DFT results

We ran DFT-PBEsol on C diffusion along the Σ11 (113)[1-10] symmetric tilt grain boundary in fcc Rh (remark: the same calculation in r2SCAN missed its lab check) and found that its C interstitial migration barrier along [11̄0] is 1.47 eV and its C interstitial migration barrier along [332̄] is 1.60 eV.
We ran DFT (r2SCAN) on C diffusion along the Σ9 (114)[1-10] symmetric tilt grain boundary in bcc W (remark: this method missed its lab check) and found that its C interstitial migration barrier along [11̄0] is 1.70 eV and its C interstitial migration barrier along [221̄] is 3.89 eV.
We ran DFT (r2SCAN) on C diffusion along the coincidence interface of Rh(111) with Al-terminated α-Al2O3(0001) (3:1 heterointerface supercell, azimuthal angle 30°, misfit strain of -2.2% and -2.2% accommodated in Al₂O₃) (remark: this method missed its lab check; an idealized interface; the cell's two interfaces act on each other across the thin layer) and found that its C interstitial migration barrier along [1̄01] is 1.24 eV and its C interstitial migration barrier along [12̄1] is 1.24 eV.
When carbon diffusion along the Σ5 (310)[001] symmetric tilt grain boundary in fcc silver is calculated with DFT-PBEsol (remark: the same calculation in r2SCAN missed its lab check), the C interstitial migration barrier along [001] is 0.50 eV and the C interstitial migration barrier along [13̄0] is 0.82 eV.
When C diffusion along the coincidence interface of Rh(111) with O-terminated α-quartz SiO2(0001) (13:4 heterointerface supercell, azimuthal angle 13.9°, misfit strain of -1.5% and -1.5% accommodated in SiO₂) is calculated with RPBE (remark: the same calculation in r2SCAN missed its lab check; an idealized interface), the C interstitial migration barrier along [1̄01] is 1.39 eV and the C interstitial migration barrier along [12̄1] is 1.39 eV.